Within HSE06, a Hf vacancy defect (VHf) in HfO₂ (Pca2₁, #29) (charge -3, spin 1/2, about C1 symmetry, nucleus: Hf with 7 O at 2.02 to 2.24 Å, 2.11 Å from the atom with the most spin) (remark: this charge is never the stable one; the electron may be partly the host's own; the isotropic part lacks core polarization) is found to have a principal ¹⁷⁷Hf hyperfine value (smallest in size) of -19.0 MHz, a principal ¹⁷⁷Hf hyperfine value (middle in size) of -21.7 MHz and a principal ¹⁷⁷Hf hyperfine value (largest in size) of -22.4 MHz.